tetragonal strontium silver zinc silicide (Sr2AgZn3Si4) (P-4m2) by DFT-r2SCAN => product of resistivity and electron mean free path along the least favourable axis 62.3 ×10⁻¹⁶ Ω m²
orthorhombic Sc4AsO2 (Cccm) by DFT-r2SCAN => product of resistivity and electron mean free path along the least favourable axis 78.8 ×10⁻¹⁶ Ω m²
triclinic lanthanum magnesium gallium oxide (La10MgGa9O30) (P-1) by DFT-r2SCAN => product of resistivity and electron mean free path along the least favourable axis 88.1 ×10⁻¹⁶ Ω m²
Y2Pd3GaAl4 (P-4m2) by DFT-r2SCAN => product of resistivity and electron mean free path along the least favourable axis 30.6 ×10⁻¹⁶ Ω m²
hexagonal intermetallic YAu5 (P-62m) by DFT-r2SCAN => product of resistivity and electron mean free path along the least favourable axis 15.0 ×10⁻¹⁶ Ω m²
tetragonal intermetallic Zr6PtZn (I4/mmm) by DFT-r2SCAN => product of resistivity and electron mean free path along the least favourable axis 24.8 ×10⁻¹⁶ Ω m²
VPd6Al (P4/mmm) by DFT-r2SCAN => product of resistivity and electron mean free path along the least favourable axis 31.1 ×10⁻¹⁶ Ω m²
monoclinic intermetallic La6AgAu3 (P2_1/m) by DFT-r2SCAN => product of resistivity and electron mean free path along the least favourable axis 38.5 ×10⁻¹⁶ Ω m²